{"formula": "Ba3Zn", "sg": "P4/mmm", "xc": "GGA-PBEsol", "N(E) within ~0.4 eV of E_F [states/eV per atom]": 1.224, "highest phonon frequency at q = 0 for the cell used in the calculation [cm⁻¹]": 104.2}
{"formula": "Mg2LaCuP3", "sg": "No. 194", "xc": "optB86b-vdW", "N(E) within ~0.4 eV of E_F [states/eV per atom]": 0.395}